{"compound": "PdGe23N32", "space_group": "R-3m", "system": "(11-20) surface", "method": "DFT (r2SCAN)", "remark": "may be polar", "surface energy [J/m²]": 2.26}
{"compound": "K8Ag8Mg8HfSn7O32", "space_group": "P1", "system": "(102) surface", "method": "r²SCAN+rVV10", "surface energy [J/m²]": 0.87}
{"compound": "hexagonal N2 Se2 Zr3", "space_group": "#194", "system": "(0001) surface plane", "method": "DFT (r2SCAN)", "surface energy [J/m²]": 0.04}
{"compound": "ReCo3Ge5Te3", "space_group": "Pc", "system": "(111) surface, no spin", "method": "DFT (r2SCAN)", "remark": "may be polar", "surface energy [J/m²]": 0.92}
{"compound": "HfMnAs2", "space_group": "P-3m1", "system": "(10-10) surface", "method": "DFT (r2SCAN)", "surface energy [J/m²]": 1.10}
{"compound": "hexagonal Pb4 Pd1 Pt3", "space_group": "#194", "system": "(21-30) surface plane", "method": "DFT (r2SCAN)", "surface energy [J/m²]": 0.80}
{"compound": "ZnInSb2Se4S2", "space_group": "P21/m", "system": "(001) surface", "method": "r²SCAN+rVV10", "surface energy [J/m²]": 0.14}
{"compound": "KNi2P4", "space_group": "I4/mmm", "system": "(101) surface, no spin", "method": "DFT-PBEsol", "surface energy [J/m²]": 0.72}
{"compound": "MgAl2GeAs4", "space_group": "Pmn21", "system": "(210) surface", "method": "r²SCAN+rVV10", "surface energy [J/m²]": 0.78}
{"compound": "cubic Cd4 Ni1", "space_group": "#229", "system": "(100) surface plane, no spin", "method": "DFT (r2SCAN)", "surface energy [J/m²]": 0.99}
{"compound": "orthorhombic As3 Ba3 In1", "space_group": "#62", "system": "(100) surface plane", "method": "DFT (r2SCAN)", "surface energy [J/m²]": 0.33}
{"compound": "tetragonal F6 K1 Sb1", "space_group": "#132", "system": "(102) surface plane", "method": "DFT (r2SCAN)", "surface energy [J/m²]": 0.13}